First-principles data

Within r2SCAN meta-GGA, Nb$_{2}$Co$_{3}$Ga (No. 194) (remark: metallic, and in good metals electrons carry most of the heat) is found to have a Pugh ratio (K/G) of 2.32, a longitudinal sound velocity v$_{L}$ of 5.84 km/s, a transverse speed of sound of 3.05 km/s, a mean sound velocity v$_{m}$ of 3.42 km/s, a Debye temperature (Θ$_{D}$) of 425 K and a minimum lattice thermal conductivity of 1.2 W/(m·K).
Y4Mg3Al (R-3m) was studied in r2SCAN meta-GGA (remark: metallic, and in good metals electrons carry most of the heat), where its Pugh ratio (K/G) equals 1.53, its longitudinal sound velocity v$_{L}$ equals 5.10 km/s, its transverse speed of sound equals 3.02 km/s, its mean sound velocity v$_{m}$ equals 3.34 km/s, its Debye temperature (Θ$_{D}$) equals 334 K and its minimum lattice thermal conductivity equals 0.70 W/(m·K).
SrRh2GeAs (I4mm) was studied in r2SCAN meta-GGA (remark: metallic, and in good metals electrons carry most of the heat), where its Pugh ratio (K/G) equals 1.71, its longitudinal sound velocity v$_{L}$ equals 4.23 km/s, its transverse speed of sound equals 2.42 km/s, its mean sound velocity v$_{m}$ equals 2.69 km/s, its Debye temperature (Θ$_{D}$) equals 299 K and its minimum lattice thermal conductivity equals 0.70 W/(m·K).
Within r2SCAN meta-GGA, CuAg$_{3}$Au$_{4}$ (No. 139) (remark: metallic, and in good metals electrons carry most of the heat) is found to have a Pugh ratio (K/G) of 4.72, a longitudinal sound velocity v$_{L}$ of 3.42 km/s, a transverse speed of sound of 1.39 km/s, a mean sound velocity v$_{m}$ of 1.57 km/s, a Debye temperature (Θ$_{D}$) of 183 K and a minimum lattice thermal conductivity of 0.53 W/(m·K).
ScAgSn$_{2}$ (No. 123) was studied in r2SCAN meta-GGA (remark: metallic, and in good metals electrons carry most of the heat), where its Pugh ratio (K/G) equals 3.79, its longitudinal sound velocity v$_{L}$ equals 3.70 km/s, its transverse speed of sound equals 1.63 km/s, its mean sound velocity v$_{m}$ equals 1.84 km/s, its Debye temperature (Θ$_{D}$) equals 197 K and its minimum lattice thermal conductivity equals 0.50 W/(m·K).
Pt$_{3}$ZnAl$_{2}$ (No. 123) was studied in r2SCAN meta-GGA (remark: metallic, and in good metals electrons carry most of the heat), where its Pugh ratio (K/G) equals 3.42, its longitudinal sound velocity v$_{L}$ equals 4.51 km/s, its transverse speed of sound equals 2.07 km/s, its mean sound velocity v$_{m}$ equals 2.33 km/s, its Debye temperature (Θ$_{D}$) equals 286 K and its minimum lattice thermal conductivity equals 0.82 W/(m·K).
Within r²SCAN+rVV10, SbAsO$_{4}$ (No. 11) is found to have a Pugh ratio (K/G) of 1.75, a longitudinal sound velocity v$_{L}$ of 3.68 km/s, a transverse speed of sound of 2.09 km/s, a mean sound velocity v$_{m}$ of 2.33 km/s, a Debye temperature (Θ$_{D}$) of 284 K and a minimum lattice thermal conductivity of 0.73 W/(m·K).
Within r2SCAN meta-GGA, YMg$_{3}$Ag$_{2}$ (No. 194) (remark: metallic, and in good metals electrons carry most of the heat) is found to have a Pugh ratio (K/G) of 2.33, a longitudinal sound velocity v$_{L}$ of 4.37 km/s, a transverse speed of sound of 2.29 km/s, a mean sound velocity v$_{m}$ of 2.56 km/s, a Debye temperature (Θ$_{D}$) of 274 K and a minimum lattice thermal conductivity of 0.64 W/(m·K).